DD-r²SCAN run on w-aluminum nitride, Na(Al) defect, total spin moment of 1 μB in the -1 charge state and 0 μB in the -2 charge state (remark: such values missed their lab check) finished: E(q = -1, Req of q = -2) − E(q = -1, Req of q = -1) = 0.79 eV, HR factor, q = -1, starting at the q = -2 geometry = 12, energy of the effective phonon mode at charge -1, 1D configuration coordinate for the -1/-2 transition = 59 meV, E(q = -2, Req of q = -1) − E(q = -2, Req of q = -2) = 0.88 eV, HR factor, q = -2, starting at the q = -1 geometry = 12, energy of the effective phonon mode at charge -2, 1D configuration coordinate for the -1/-2 transition = 65 meV
transition-state theory on HSE06-D3(BJ)//r²SCAN+rVV10 with a ωB97M-V cluster correction run on SiO₂(101) (α-cristobalite, 4.9 single silanols/nm²), reaction O-SiH3* + H2Se → O-SiH2(SeH)* + H2 (co-reactant's ligand exchange; following O-H* + SiH3(NiPr2) → O-SiH3* + HNiPr2; the grafted Si is bonded to one O of the surface), A_cell = 1.63 nm² (remark: r2SCAN+rVV10 missed its lab check on barriers) finished: lg(k/s⁻¹) for passage over the barrier from the adsorbed state at 300 °C = -6.0, lg(k/s⁻¹) for passage over the barrier from the adsorbed state at 400 °C = -3.6
TASK on r²SCAN geometries run on cubic SrTiO3 (Pm-3m) with F on 1.23% of the O sites (6.2×10²⁰ cm⁻³), periodic array of neutral dopants, at the undoped r2SCAN lattice, no spin-orbit coupling (remark: the same calculation in HSE06 missed its lab check; forms that distort the whole host were lower) finished: computed change in the gap between the host-like VBM and CBM on doping = 0.087 eV
HSE06 on r²SCAN geometries run on amorphous In-Ga-Zn-O (In:Ga:Zn = 1:3:6), O atom (bonded to 1 In and 2 Ga; 3.93 Å from the defect) at interstitial H (charge +1; as a hydroxyl; nearest metals Zn at 2.2 Å, Zn at 2.4 Å, Ga at 2.4 Å, In at 2.7 Å and Zn at 2.8 Å) (remark: such values missed their lab check; a learned potential made the glass) finished: C_Q(¹⁷O) = 5.40 MHz
HSE06 on r²SCAN geometries run on amorphous In-Ga-Zn oxide (In:Ga:Zn = 5:1:3), O atom (neighbours Zn at 1.90 Å (which has 4 O), In at 2.07 Å (5 O), In at 2.11 Å (5 O); 2.89 Å from the defect) at an O vacancy (charge +2; the missing O was bonded to 3 In and 1 Zn; nearest metals Zn at 2.1 Å, In at 2.5 Å, In at 2.6 Å, In at 2.8 Å and Zn at 3.1 Å) (remark: such values missed their lab check; a learned potential made the glass; includes a lasting rearrangement of the glass) finished: C_Q(¹⁷O) = 4.81 MHz, η (EFG) = 0.30
TASK run on interstitial O near the interface of SiO₂ with Al₀.₂₅Ga₀.₇₅N of either polarity, 5.1 Å into the Al0.25Ga0.75N from interface 2, the N face, (000-1), of Al0.25Ga0.75N against SiO2, bonded to 2 Al + 2 Ga at charge +2, bonded to 3 Al at charge -2 (remark: one site in one model; includes a wider rearrangement of the stack; the defect moves or rebonds away from this site; the same calculation in HSE06 missed its lab check) finished: U_eff = E(q+1) + E(q−1) − 2E(q) at q = +1 = 0.17 eV, U_eff = E(q+1) + E(q−1) − 2E(q) at q = 0 = 1.63 eV
DD-PBE0 on HSE06 geometries run on α-gallium(III) nitride, Li(Ga)–Fᵢ pair, charge -2, spin 1/2, about Cs symmetry, nucleus: Ga with 4 N at 1.88 to 1.97 Å, 1.88 Å from the atom with the most spin (remark: the isotropic part lacks core polarization) finished: A_iso(⁶⁹Ga) = -95.5 MHz, ⁶⁹Ga anisotropic hyperfine parameter b (A∥ = a + 2b) = 2.41 MHz
a mean-field microkinetic model on rev-vdW-DF2 (worse than guessing on published processes) run on CoCp(CO)2/Si₂H₆ thermal ALD process for CoSi₂ on Co/Si-terminated CoSi₂(110), doses: 10 Pa for 2 s then 100 Pa for 10 s, with 5 s purges (remark: this model missed its lab check; the precursor already loosens a ligand as it lands; the model has no sink for the precursor's carbon, so any that stays limits growth; no growth of CoSi2, with solid C favoured; that may be false, as this functional puts deposition too far uphill; not yet steady) finished: net growth per cycle (GPC) of Co at 100 °C = 0.0053 atoms/nm², net growth per cycle (GPC) of Si at 100 °C = 0.011 atoms/nm²
r²SCAN+rVV10 run on (001) facet of monoclinic-phase HfO₂, fluorinated to 7.6 bridging F per nm², Cl atom (bonded to Al, and to Hf of the surface; one of 2 alike) of intact adsorbed AlCl3, surface concentration Γ = 0.95 nm⁻² (remark: one of several forms of this termination; the surface is metastable, as it has a lower form) finished: d(Cl–Al) = 2.19 Å, Cl(adsorbate)-Hf(surface) bond distance = 2.97 Å, height h above the top non-H atom of the adsorbate-free slab = 1.6 Å
r²SCAN+rVV10//rev-vdW-DF2 run on SiH₂Cl₂* → SiHCl₂* + H* on Co/Si-terminated CoSi(100) with 3.2 Me-amd per nm², 1.56 nm² cell, Me-amd: N,N'-dimethylacetamidinate (remark: not checked against measurements; it may split as it lands; the layer rearranges into a lower form than its reference; the layer has a lower arrangement that the search missed; the slab's lower magnetic state isn't used) finished: reaction energy E_rxn, non-interacting separate adsorbates = -0.73 eV
r²SCAN with HSE06 band edges run on α-gallia in R-3c, Agᵢ defect (remark: a lower state may be missing) finished: lowest stable net charge = 0.00 e
r²SCAN+rVV10 run on initially bare NiSi(010), in the setting Pnma, whose b is the shortest axis, after adsorbing 3.5 N per nm², reaction NH3(g) → N(surface) + 3/2 H2(g), 1.13 nm² cell (remark: not checked against measurements; a rebuilt layer, which a real surface needn't reach; the starting surface has a lower form) finished: ΔEr averaged over coverage from 0 to this value = -0.24 eV
r2SCAN run on diffusion of the interstitial C along the coincidence interface of Si-terminated NiSi2(111) with Ta-terminated WC-type TaN(0001), 7:12 surface unit cells, twist angle 10.9°, in-plane strain in TaN of -1% and -1% (remark: this method missed its lab check; an idealized interface) finished: ΔEm ([-101]) = 1.44 eV, ΔEm ([1-21]) = 1.44 eV, lowest-direction migration energy relative to bulk = 0.87 eV, migration barrier in the easiest direction minus the bulk's, plus the segregation energy = -1.85 eV
LC-ωPBE-D3(BJ)/SMD//B3LYP-D4 run on aqueous-phase rupture of the Ge–O linkage in Ge(OH)₃-OSiH₃, a cluster mimicking the oxide on SiGe, by the OH⁻ anion, no additional explicit H2O molecules, 1 mol/L etchant, associative route (remark: this method missed its lab check; with so few waters the barrier may be far off) finished: maximum Gibbs energy rise from the reactants or any minimum to a later transition state at 25 °C = 44.7 kJ/mol, log10 of the per-bond transition state theory rate in s⁻¹ at 25 °C in 1 M etchant = 5.0
DD-r²SCAN run on zincblende gallium antimonide, Ti(Ga) defect, charge-state-specific ground-state geometry (remark: not checked against measurements) finished: defect relaxation volume for q = 0 = 8.1 Å³, minimum dE_f/dε over defect orientations for biaxial tensile strain in the (001) plane, charge state 0 = -42 meV/%, biaxial strain coefficient of the defect formation energy ((001) plane, tensile positive), highest value over all orientations, charge state 0 = -13 meV/%, lowest slope of formation energy vs. tensile strain among defect orientations, uniaxial stress along [110], charge 0 = -20 meV/%, strain sensitivity of the defect formation energy under [110] uniaxial tensile stress, signed maximum over orientations (q = 0) = -6 meV/%
r²SCAN+rVV10 run on a shorted capacitor of polar (Pca21) Hf0.5Zr0.5O2 (001) between Ti-ended TiN(111) electrodes, 8 cation planes thick, ordered alloy, rock-salt TiN strained to fit the film, abrupt single-domain model, polarization counted from cubic fluorite, with W in place of all the outermost cations and 1 O added for each outermost cation at its top interface, at the top electrode (remark: this method missed its lab check; sensitive to spin; includes any change in the interface's bonding) finished: n-type SBH difference between polarization states (away from minus toward the electrode) = -0.05 eV, effective charge-screening length l_eff = -0.004 Å
r²SCAN ΔSCF on r²SCAN+rVV10 geometries run on bare Ir(111) surface, O atom (in Cl2MoO; bonded to Mo, and to Ir of the surface) of the adsorbed product of the step MoO2Cl2 → MoOCl2* + O*, surface concentration Γ = 0.98 nm⁻² (remark: not checked against measurements; the product may have lower forms) finished: O 1s binding energy shift relative to O bonded to Mo in gas-phase MoO₂Cl₂ (work function of the adsorbate-free surface added) = -2.52 eV, O 1s BE shift, initial-state part (adsorbate-free surface WF added, reference: O bonded to Mo in gas-phase MoO₂Cl₂) = 0.64 eV, O 1s BE shift due to final-state effects, referenced to O bound to Mo in MoO₂Cl₂ vapor (WF of the adsorbate-free surface added to the BE) = -3.16 eV
RPBE//rev-vdW-DF2 run on CN on the Si-terminated IrSi(011) surface (axes b < a < c) with a precoverage of 15.3 Si per nm², slab cell with a surface area of 1.57 nm² (remark: the same calculation in rev-vdW-DF2 missed its lab check on clean surfaces; the layer is metastable) finished: ΔE_form with CH₄, NH₃ and H₂ gases as the energy reference = 2.45 eV, weakening of adsorption relative to the clean surface (positive if weaker) = -0.40 eV
optB88-vdW//rev-vdW-DF2 run on the reaction MoH2Cp2* → MoHCp2* + H* on Mo(321) precovered with 10.8 NH per nm², 1.67 nm² cell (remark: the same calculation in rev-vdW-DF2 missed its lab check on clean surfaces' barriers; a pose with a barely broken bond is lower; an adsorbed state may be short-lived; no saddle, as the path falls straight to the products) finished: maximum energy along the proposed reaction path, relative to the adsorbed reactant = 0.63 eV
PBEsol run on cubic zinc-blende Al₀.₇₅Sc₀.₂₅N with 8.33% of the cations substituted by Mg and 8.33% by Zr, fully relaxed Al₂₈Sc₁₂Zr₄Mg₄N₄₈ supercell, one special quasi-random structure (remark: not checked against measurements) finished: lattice parameter a = 4.570 Å
r²SCAN ΔSCF on r²SCAN+rVV10 geometries run on fluorinated (101) surface of anatase TiO₂ carrying 5.2 terminal (singly bonded) and 5.2 bridging F per nm², C atom (bonded to 2 O and C) of intact adsorbed acetic acid, surface concentration Γ = 0.86 nm⁻² (remark: its lab check passed, but had no case like this; less sure, as electrons probably drifted into a level that the hole pulls down) finished: EB(C 1s) (adsorbate-free surface E_vac = 0, calibrated to one experimental line) = 295.96 eV
r2SCAN run on MgZn₃Se₄ in P-43m, Rh(Zn) defect, ordered phase of the alloy finished: minimum Rh–Se interatomic distance in charge state +2 = 2.40 Å, Rh dopant offset from the lattice site at q = +2 = 0.02 Å, minimum Rh–Se interatomic distance in charge state +1 = 2.45 Å, Rh dopant offset from the lattice site at q = +1 = 0.02 Å, minimum Rh–Se interatomic distance in charge state 0 = 2.52 Å, Rh dopant offset from the lattice site at q = 0 = 0.01 Å
transition-state theory on HSE06-D3(BJ)//r²SCAN+rVV10 with a ωB97M-V cluster correction run on amorphous Si3N4 with 4.3 NH2 and 4.3 NH per nm², etch step (*N)Si(OH)3 + H2O(g) → *NH + Si(OH)4(g) (H2O breaking the last Si-N back bond; once the site has reacted with 2 H2O), at the Si that starts bonded to O at 1.62, O at 1.64, O at 1.64 and N at 1.75 Å, whose 1.75 Å bond breaks, 1.16 nm² cell (remark: r2SCAN+rVV10 missed its lab check on barriers; its edge-sharing tetrahedra may be unusually reactive; one patch of a glass that a learned potential made; one site of one small amorphous model; the surface is metastable, as it has a lower form) finished: log10 of the rate constant in s⁻¹ for passage from the adsorbed state through the TS at 25 °C = -17.1, log10 of the rate constant in s⁻¹ for passage from the adsorbed state through the TS at 250 °C = -4.6, log10 of the rate constant in s⁻¹ for passage from the adsorbed state through the TS at 600 °C = 2.1
r²SCAN with semicore states run on amorphous Ga-Zn oxide (Ga:Zn = 1:2), O atom (bonded to 1 Ga and 3 Zn at 1.85 to 2.31 Å), defect-free, quenched sample 3 (remark: such values missed their lab check; a learned potential made the glass) finished: C_Q(¹⁷O) = -3.64 MHz